Simulation summary

bare Ru(0001), reaction WCl5 → WCl3* + Cl* + Cl* (in which further bonds part too), 1.01 nm² cell / rev-vdW-DF2//r²SCAN+rVV10 (remark: not checked against measurements; other bonds change too) / reaction energy before product desorption, relative to the separated reactants: -5.42 eV
CHCHCHCHCC* dissociation to CCHCHCHCC* + H* at the (111) surface of molybdenum / r²SCAN+rVV10//rev-vdW-DF2 (remark: not checked against measurements) / ΔE_r (each adsorbed species calculated separately): -0.65 eV